Computed values

* β-Si$_{3}$N$_{4}$(0001) (6.0 NH$_{2}$/nm², 6.0 NH/nm²), reacted O3 (split into O2 (on Si) and H2NO (with NH2 from the slab, with no bond to the surface)), at a coverage of 0.67/nm²: r2SCAN on r2SCAN+rVV10 geometries (remark: other products may be lower) change in the vacuum energy level from the adsorbate-free to the adsorbate-covered surface 0.47 eV
* SnF$_{2}$ + O⁻ channel of DEA to gaseous SnOF$_{2}$: r2SCAN-D4//ωB97X-D3(BJ) (remark: not checked against measurements) reaction threshold energy from thermochemistry at 0 K 0.60 eV